Computed values

NiAs-type SnCu, +1.5% uniaxial strain along [0001] / PBE / lattice constant a: 4.187 Å / lattice constant c: 5.145 Å / D_calc: 7.747 g/cm3 / mean distance to the closest neighbouring atom: 2.655 Å / minimum distance from Sn to its nearest neighbors: 2.738 Å / longest Sn bond length in the first coordination shell: 2.738 Å [experiment: unstrained SnCu (NiAs type, P63/mmc): a = 4.198, c = 5.096 Å]
Al5BN6 (space group No. 146), +1% biaxial strain in the (0001) plane / PBEsol / lattice constant a: 5.297 Å / lattice constant c: 14.43 Å / D_calc: 3.266 g/cm3 / mean distance to the closest neighbouring atom: 1.767 Å / minimum distance from Al to its nearest neighbors: 1.836 Å / longest Al bond length in the first coordination shell: 1.957 Å
CaPbTi2O6 (space group No. 25) / PBEsol / lattice constant a: 3.764 Å / lattice parameter b: 7.598 Å / lattice constant c: 4.389 Å / D_calc: 5.807 g/cm3 / mean distance to the closest neighbouring atom: 1.965 Å
CaCrSi2O7 (space group No. 63) / PBE+U / lattice constant a: 5.405 Å / lattice parameter b: 14.58 Å / lattice constant c: 7.006 Å
Pd5AuSn2 (space group Pmm2), at 2.5 GPa / PBE / lattice constant a: 4.683 Å / lattice parameter b: 5.832 Å / lattice constant c: 4.858 Å / D_calc: 12.10 g/cm3 / mean distance to the closest neighbouring atom: 2.806 Å / mean distance between the gold site and the 12 closest atoms: 2.876 Å
TaNbAsP (space group No. 8), -1.2% uniaxial strain along [010] / r2SCAN / lattice constant a: 12.12 Å / lattice parameter b: 3.352 Å / lattice constant c: 10.21 Å / D_calc: 9.512 g/cm3 / mean distance to the closest neighbouring atom: 2.554 Å / minimum distance from P to its nearest neighbors: 2.524 Å
ordered W0.5Mo0.5O3 (space group No. 123), at 12 GPa / PBEsol / lattice constant a: 3.742 Å / lattice constant c: 7.483 Å / D_calc: 5.956 g/cm3 / mean distance to the closest neighbouring atom: 1.868 Å / minimum distance from O to its nearest neighbors: 1.864 Å / longest O bond length in the first coordination shell: 1.877 Å
Ba3NbV2O9 (space group No. 1) / PBE+U / lattice constant a: 5.811 Å / lattice parameter b: 5.817 Å / lattice constant c: 14.34 Å
La2Lu2N3F3 (space group Pm) / r2SCAN / lattice constant a: 6.054 Å / lattice parameter b: 3.708 Å / lattice constant c: 7.029 Å / D_calc: 7.656 g/cm3 / mean distance to the closest neighbouring atom: 2.304 Å / conventional unit cell angle β: 92.34 degrees
NiSbTe4 (space group P2/m), +1.6% uniaxial strain along [100] / PBE+D3(BJ) / lattice constant a: 5.343 Å / lattice parameter b: 3.979 Å / lattice constant c: 7.348 Å / D_calc: 7.350 g/cm3 / mean distance to the closest neighbouring atom: 2.698 Å / minimum distance from Ni to its nearest neighbors: 2.625 Å
Hg5SSe4 (space group R3m), +1% uniaxial strain along [0001] / PBEsol / lattice constant a: 4.295 Å / lattice constant c: 53.34 Å / D_calc: 7.898 g/cm3 / mean distance to the closest neighbouring atom: 2.629 Å / minimum distance from Se to its nearest neighbors: 2.655 Å / longest Se bond length in the first coordination shell: 2.674 Å
Fe12Co10ZnB6 (space group Fm-3m) / PBE / lattice constant a: 10.52 Å
Cu3NbSe2S2 (space group No. 35) / r2SCAN / lattice constant a: 7.761 Å / lattice parameter b: 8.008 Å / lattice constant c: 5.570 Å / D_calc: 4.850 g/cm3 / mean distance to the closest neighbouring atom: 2.352 Å / minimum distance from Se to its nearest neighbors: 2.440 Å
ordered Sc0.5In0.5N (space group No. 5) / PBE / lattice constant a: 5.665 Å / lattice parameter b: 9.751 Å / lattice constant c: 5.665 Å / D_calc: 6.348 g/cm3 / mean distance to the closest neighbouring atom: 2.263 Å / conventional unit cell angle β: 109.6 degrees
Zr3Si3N8 (space group No. 146), +1.2% biaxial strain in the (0001) plane / r2SCAN / lattice constant a: 9.352 Å / lattice constant c: 6.674 Å / D_calc: 4.631 g/cm3 / mean distance to the closest neighbouring atom: 1.806 Å / minimum distance from N to its nearest neighbors: 1.702 Å / longest N bond length in the first coordination shell: 1.978 Å
Ca2TiSiO6 (space group No. 123) / PBE / lattice constant a: 5.268 Å / lattice constant c: 3.816 Å / D_calc: 3.954 g/cm3 / mean distance to the closest neighbouring atom: 1.988 Å
PtPdTe2S2 (space group No. 6), -0.8% biaxial strain in the (001) plane / r2SCAN+D3(BJ) / lattice constant a: 4.815 Å / lattice parameter b: 3.784 Å / lattice constant c: 6.960 Å / D_calc: 8.133 g/cm3 / mean distance to the closest neighbouring atom: 2.499 Å / minimum distance from S to its nearest neighbors: 2.430 Å
BiSb (space group No. 160) / PBEsol / lattice constant a: 4.434 Å / lattice constant c: 11.37 Å / D_calc: 8.508 g/cm3 / mean distance to the closest neighbouring atom: 3.004 Å / minimum distance from Sb to its nearest neighbors: 3.004 Å / longest Sb bond length in the first coordination shell: 3.388 Å [experiment: BiSb (R-3m): density = 8.392 g/cm³ (284.15 K, specific gravity of Bi-Sb alloy)]
BaZrS3 (space group No. 194) / PBEsol / lattice constant a: 6.776 Å / lattice constant c: 6.142 Å / D_calc: 4.417 g/cm3 / mean distance to the closest neighbouring atom: 2.709 Å
ordered Si0.5Ge2.5N4 (space group No. 6) / r2SCAN / lattice constant a: 7.965 Å / lattice parameter b: 3.052 Å / lattice constant c: 7.980 Å / D_calc: 4.968 g/cm3 / mean distance to the closest neighbouring atom: 1.804 Å / conventional unit cell angle β: 119.9 degrees
ordered TaAs0.5P0.5 (space group No. 44) / PBE / lattice constant a: 3.380 Å / lattice parameter b: 3.421 Å / lattice constant c: 11.60 Å / D_calc: 11.58 g/cm3 / mean distance to the closest neighbouring atom: 2.561 Å / minimum distance from As to its nearest neighbors: 2.613 Å
Ga2AlB3P6 (space group No. 156) / rev-vdW-DF2 / lattice constant a: 3.243 Å / lattice constant c: 22.42 Å / D_calc: 3.128 g/cm3 / mean distance to the closest neighbouring atom: 2.197 Å
Co2Ni2GeSi3 (space group Pm), +2% uniaxial strain along [001] / PBEsol / lattice constant a: 5.231 Å / lattice parameter b: 3.103 Å / lattice constant c: 5.903 Å / D_calc: 6.795 g/cm3 / mean distance to the closest neighbouring atom: 2.276 Å / minimum distance from Si to its nearest neighbors: 2.242 Å
Nb2AsP3 (space group Cm), -1.5% uniaxial strain along [001] / PBE / lattice constant a: 9.011 Å / lattice parameter b: 3.319 Å / lattice constant c: 7.547 Å / D_calc: 5.906 g/cm3 / mean distance to the closest neighbouring atom: 2.511 Å / minimum distance from P to its nearest neighbors: 2.332 Å
Tm3Co6Sn5 (space group No. 71) / PBE / lattice constant a: 4.295 Å / lattice parameter b: 9.604 Å / lattice constant c: 12.31 Å
CsRbLi4Cl6 (space group C2/m), -0.5% biaxial strain in the (001) plane / PBE / lattice constant a: 6.867 Å / lattice parameter b: 12.52 Å / lattice constant c: 6.905 Å / D_calc: 2.609 g/cm3 / mean distance to the closest neighbouring atom: 2.577 Å / minimum distance from Rb to its nearest neighbors: 3.434 Å
SnGeSeTe, two-dimensional structure / rev-vdW-DF2 / lattice constant a: 4.197 Å / lattice parameter b: 4.594 Å / mean distance to the closest neighbouring atom: 2.729 Å / thickness between the outermost atoms: 8.738 Å / minimum distance from Ge to its nearest neighbors: 2.548 Å / longest Ge bond length in the first coordination shell: 2.823 Å
Nb2CuCo (space group No. 123) / PBE / lattice constant a: 2.766 Å / lattice constant c: 7.664 Å / D_calc: 8.733 g/cm3 / mean distance to the closest neighbouring atom: 2.688 Å / minimum distance from Co to its nearest neighbors: 2.663 Å / longest Co bond length in the first coordination shell: 2.766 Å
Ca2RuO4 (space group No. 64), +1% biaxial strain in the (001) plane / r2SCAN / lattice constant a: 12.64 Å / lattice parameter b: 5.340 Å / lattice constant c: 5.229 Å / D_calc: 4.615 g/cm3 / mean distance to the closest neighbouring atom: 2.082 Å / minimum distance from O to its nearest neighbors: 1.935 Å
Cu3In2AlO6 (space group No. 12), +4.5% uniaxial strain along [001] / PBE / lattice constant a: 14.56 Å / lattice parameter b: 3.156 Å / lattice constant c: 7.122 Å / D_calc: 5.809 g/cm3 / mean distance to the closest neighbouring atom: 1.937 Å / minimum distance from In to its nearest neighbors: 2.182 Å
GeSi3O8 (space group P3) / PBEsol / lattice constant a: 5.067 Å / lattice constant c: 8.756 Å / D_calc: 2.430 g/cm3 / mean distance to the closest neighbouring atom: 1.626 Å
Ti3HfCN3 (space group No. 160), +2% biaxial strain in the (0001) plane / PBE / lattice constant a: 3.148 Å / lattice constant c: 29.68 Å / D_calc: 7.356 g/cm3 / mean distance to the closest neighbouring atom: 2.183 Å / minimum distance from C to its nearest neighbors: 2.185 Å / longest C bond length in the first coordination shell: 2.253 Å